Simulation summary

Within LAK, F on N's site in a stack of orthorhombic Hf0.5Zr0.5O2 between TiN(111) electrodes with 5.6 more O per nm² (1.0 Å inside the electrode from interface 1, at a site bonded to 6 Ti, 6.3×10¹³ per cm²) (remark: one site in one model; not checked against measurements) is found to have a ΔE_f at the gate-electrode Fermi level, F₂ and N₂ molecules as references of 0.46 eV.
Within PBEsol, the N site occupied by O in a stack of amorphous HfO₂ between two TiN(001) contacts with an extra 5.2 O per nm² (electrode termination layer at interface 1, bonded to 1 Hf and 5 Ti atoms, sheet density 8.6×10¹³/cm²) (remark: one site in one model; not checked against measurements) is found to have a ΔE_f at the gate-electrode Fermi level, O₂ and N₂ molecules as references of -2.29 eV.
La occupying one Hf site in a monoclinic HfO₂(010) stack with Mo(110) top and bottom electrodes and extra O at an areal density of 5.6 nm⁻² (in m-HfO₂, 10.6 Å from the outermost atomic plane of the electrode at interface 2, coordinated by 7 O, 9.4×10¹³ cm⁻²) was studied in r²SCAN (remark: one site in one model; not checked against measurements), where its formation energy E_form at the metal electrode's Fermi level (chemical potentials from dhcp La and hcp Hf) equals 1.23 eV.
interstitial O in a stack of amorphous SiO2 between Ru(0001) electrodes with 1.1 more O per nm² (1.2 Å from the electrode's outer plane at interface 1, 10.5×10¹³ per cm²) was studied in LAK (remark: one site in one model; only metastable here; only one void was searched; not checked against measurements), where its E^f at E_F of the metal electrode, vs. O₂ molecules equals -2.85 eV.
an O vacancy in a stack of amorphous Al2O3 between TaN(001) electrodes (7.1 Å from the electrode's outer plane at interface 1, in the amorphous Al2O3, at a site bonded to 3 Al, 8.0×10¹³ per cm²) was studied in HSE06 (remark: one site in one model; not checked against measurements), where its E^f at E_F of the metal electrode, vs. O₂ molecules equals 6.43 eV and its interface segregation energy of O from this site, nearer interface (negative if favourable) equals 1.39 eV.
O interstitial in an O-enriched TiN(001)/a-Ta₂O₅/TiN(001) stack (+5.2 O/nm²) (1.8 Å from the outermost atomic plane of the electrode at interface 2, 8.6×10¹³ cm⁻²) was studied in PBEsol (remark: one site in one model; includes another atom's leaving its site; not checked against measurements), where its E^f at E_F of the metal electrode, vs. O₂ molecules equals -2.28 eV.
Within LAK, interstitial fluorine in an m-ZrO₂(010) stack contacted on both sides by TiN(001) electrodes (1.9 Å from the outermost atomic plane of the electrode at interface 1, 9.2×10¹³ cm⁻²) (remark: one site in one model; the defect moves or rebonds away from this site; not checked against measurements) is found to have an E^f at E_F of the metal electrode, vs. F₂ molecules of -5.22 eV.
interstitial O in a stack of amorphous SiO2 between TaN(001) electrodes with 4.0 more O per nm² (3.3 Å inside the electrode from interface 1, 8.0×10¹³ per cm²) was studied in PBEsol (remark: one site in one model; not checked against measurements), where its E^f at E_F of the metal electrode, vs. O₂ molecules equals -0.57 eV.
Y replacing Al in the TiN(001) / a-Al₂O₃ / TiN(001) stack with 5.2 O atoms per nm² in excess (3.6 Å from the electrode's outer plane at interface 1, in the amorphous Al2O3, at a site bonded to 1 N + 5 O, 8.6×10¹³ per cm²) was studied in HSE06 (remark: one site in one model; the defect moves or rebonds away from this site; includes a wider rearrangement of the stack; a hybrid's energy for a metal is a doubtful reference; not checked against measurements), where its formation energy at the electrode's Fermi level (against hcp Y and fcc Al) equals -2.11 eV.
Within PBEsol, V_N in the a-HfO₂/TaN(001) stack (two TaN(001) electrodes, O excess of 4.8 nm⁻²) (electrode termination layer at interface 1, bonded to 1 Hf and 5 Ta atoms, sheet density 8.0×10¹³/cm²) (remark: one site in one model; includes a wider rearrangement of the stack; not checked against measurements) is found to have an E^f at E_F of the metal electrode, vs. N₂ molecules of 2.67 eV.
extra H atom at an interstitial site in an Mo(110)/a-Al₂O₃/Mo(110) sandwich (N = 8.9×10¹³ cm⁻², inside the electrode at 2.7 Å from interface 1) was studied in PBEsol (remark: one site in one model; not checked against measurements), where its E^f at E_F of the metal electrode, vs. H₂ molecules equals 0.26 eV.
Within r²SCAN, interstitial H in a stack of amorphous HfO2 between W(110) electrodes (1.6 Å from the electrode's outer plane at interface 1, 8.8×10¹³ per cm²) (remark: one site in one model; not checked against measurements) is found to have an E^f at E_F of the metal electrode, vs. H₂ molecules of -0.74 eV.
Cl_O in the Mo(110)/a-SiO₂/Mo(110) stack with 1.8 excess O per nm² (2.0 Å from the terminating plane of the electrode at interface 1, local bonding 2 Mo + 1 Si, density per area 8.9×10¹³ cm⁻²) was studied in r²SCAN (remark: one site in one model; the defect moves or rebonds away from this site; includes another atom's leaving its site; includes a wider rearrangement of the stack; not checked against measurements), where its ΔE_f at the gate-electrode Fermi level, Cl₂ and O₂ molecules as references equals 1.71 eV.
interstitial N in a Ti₃AlC(001)/m-HfO₂(001)/Ti₃AlC(001) stack (in the outermost atomic layer of the electrode at interface 1, areal density 7.5×10¹³ cm⁻²) was studied in PBEsol (remark: one site in one model; not checked against measurements), where its E^f at E_F of the metal electrode, vs. N₂ molecules equals -2.81 eV.
Within r²SCAN, extra H atom at an interstitial site in an Ru(0001)/a-Al₂O₃/Ru(0001) sandwich (z = 9.0 Å from the electrode's outer plane, interface 2, within a-Al₂O₃, 10.5×10¹³ cm⁻²) (remark: one site in one model; includes a wider rearrangement of the stack; only one void was searched; not checked against measurements) is found to have an E^f at E_F of the metal electrode, vs. H₂ molecules of -0.17 eV.
interstitial H in a stack of amorphous SiO2 between TiN(001) electrodes with 1.7 more O per nm² (8.0 Å from the electrode's outer plane at interface 1, in the amorphous SiO2, 8.6×10¹³ per cm²) was studied in LAK (remark: one site in one model; a lone defect's would differ; only one void was searched; not checked against measurements), where its E^f at E_F of the metal electrode, vs. H₂ molecules equals 1.44 eV.
Within PBEsol, interstitial H in a stack of amorphous HfO2 and amorphous SiO2 between TiN(001) electrodes with 1.7 more O per nm² (2.3 Å from the electrode's outer plane at interface 2 (with the amorphous SiO2), 8.6×10¹³ per cm²) (remark: one site in one model; its own relaxation would lower it; not checked against measurements) is found to have an E^f at E_F of the metal electrode, vs. H₂ molecules of -0.26 eV.
interstitial N in a stack of amorphous Al2O3 between W(110) electrodes with 6.2 more O per nm² (1.3 Å from the electrode's outer plane at interface 1, 8.8×10¹³ per cm²) was studied in LAK (remark: one site in one model; the defect moves or rebonds away from this site; includes a wider rearrangement of the stack; not checked against measurements), where its E^f at E_F of the metal electrode, vs. N₂ molecules equals -1.66 eV.
an O vacancy in a stack of amorphous SiO2 between W(110) electrodes with 1.8 more O per nm² (3.8 Å from the electrode's outer plane at interface 2, in the amorphous SiO2, at a site bonded to 2 Si, 8.8×10¹³ per cm²) was studied in LAK (remark: one site in one model; includes a wider rearrangement of the stack; not checked against measurements), where its E^f at E_F of the metal electrode, vs. O₂ molecules equals 5.54 eV, its energy cost of moving oxygen from this site to an interstitial site deep in the electrode (negative when favourable) equals 6.24 eV and its interface segregation energy of O from this site, nearer interface (negative if favourable) equals 1.48 eV.